Simulation summary

Compound	Theory	Remark	Result
silicon containing 10^16.1 In atoms/cm³ and 10^20 Sn atoms/cm³ as grown in a 10^0 bar hydrogen ambient at 750 °C	VASP (PBEsol with hybrid band edges)	-	log10 of the holes per cm³ 16.07; log10 of the compensating charge per cm³ 13.1; supersaturation 0.174 eV
Li-doped CuI (10^16 cm⁻³) grown at 350 °C with an anion share of 0.69	VASP (PBEsol with hybrid band edges)	-	log10 of the holes per cm³ 19.05; acceptor level 0.150 eV; log10 of the compensating charge per cm³ 18.18; supersaturation -0.672 eV
Ge grown at 900 °C and doped with Ga to 10^20.33 cm⁻³	VASP (PBEsol with hybrid band edges)	-	log10 of the holes per cm³ 20.33; acceptor level 0.00817 eV
ZnTe, doped with 10^17.95 cm⁻³ Li, grown at 1000 °C with anion share 1	VASP (PBEsol)	-	log10 of the holes per cm³ 19.50; log10 of the solubility per cm³ 21.12; supersaturation -0.929 eV
AlSb with 50% GaSb, doped with 10^17.6 cm⁻³ Zn, grown at 500 °C with anion share 0.55	our DFT code (r2SCAN)	-	log10 of the holes per cm³ 17.53; supersaturation -0.914 eV
GaSb with 12% AlSb, doped with 10^18.5 cm⁻³ Zn, grown at 700 °C with anion share 1	VASP (PBEsol with hybrid band edges)	-	log10 of the holes per cm³ 18.50; log10 of the solubility per cm³ 20.48; supersaturation -0.886 eV
Zn-doped GaSb (10^19.82 cm⁻³) grown at 450 °C with an anion share of 0.7	VASP (PBEsol)	-	log10 of the holes per cm³ 19.82; log10 of the compensating charge per cm³ 12.95; supersaturation -0.424 eV
Nb-doped WSe₂ (10^20.3 cm⁻³) grown at 950 °C with an anion share of 0.7	HSE06 defect energies in mass action	-	log10 of the holes per cm³ 20.30; supersaturation -0.364 eV
(Zn, Ag)-codoped CuInS₂ (10^16 and 10^20.4 cm⁻³, respectively) annealed at 400 °C following growth at 950 °C with anion share 1, copper share 1 and a hydrogen partial pressure of 10^−2 bar	our DFT code (r2SCAN)	hydrogen from H2 or its compound with the anion, whichever gives it the lower chemical potential	log10 of the holes per cm³ 21.03; acceptor level 0.0495 eV; log10 of the compensating charge per cm³ 17.93; supersaturation -0.256 eV
550 °C-annealed GaP with an InP content of 20% and magnesium doping of 10^17 cm⁻³ (growth conditions: 850 °C, anion share 1, 10^−1 bar hydrogen)	VASP (PBEsol)	-	log10 of the holes per cm³ 16.95; acceptor level 0.0380 eV; log10 of the compensating charge per cm³ 15.81; supersaturation -0.164 eV
Ge with 25% Si, doped with 10^19.45 cm⁻³ Ga, grown at 900 °C	VASP (PBEsol with hybrid band edges)	-	log10 of the holes per cm³ 19.45; acceptor level 0.0169 eV; supersaturation -0.567 eV
magnesium-doped CuGaO₂ containing 5 mol% CuAlO₂, with a dopant concentration of 10^19.6 cm⁻³, after growth in 10^0 bar of hydrogen at 650 °C, copper share 1 and anion share 0.5 followed by annealing at 500 °C	our DFT code (r2SCAN)	hydrogen from H2 or its compound with the anion, whichever gives it the lower chemical potential	log10 of the holes per cm³ 18.92; supersaturation -0.714 eV
GaAs with a GaSb content of 50% and zinc doping of 10^16.4 cm⁻³, for a growth temperature of 550 °C and an anion share of 0.3	VASP (PBEsol with hybrid band edges)	-	log10 of the holes per cm³ 16.50; acceptor level 0.0165 eV; log10 of the solubility per cm³ 19.58; supersaturation -0.992 eV
Na-doped SnO (10^17.5 cm⁻³) grown at 450 °C with an anion share of 1	VASP (PBEsol)	-	log10 of the holes per cm³ 19.35; supersaturation -0.212 eV
Ge grown at 690 °C and doped with Al to 10^20.2 cm⁻³	VASP (PBEsol with hybrid band edges)	-	log10 of the holes per cm³ 20.20; acceptor level 0.00694 eV
InAs doped to 10^20.37 cm⁻³ with beryllium, grown at 700 °C in 10^−1 bar of hydrogen with the anion chemical potential a fraction 1 of the way from the anion-poor to the anion-rich limit, and subsequently annealed at 400 °C	VASP (PBEsol)	-	log10 of the holes per cm³ 20.37; acceptor level 0.0147 eV; supersaturation 0.364 eV